Computed values

BaPd4Ge4 (I4/m)
functional: DFT-r2SCAN
density of electronic states g(E) within roughly 0.2 eV on either side of the Fermi level: 0.298 states/eV per atom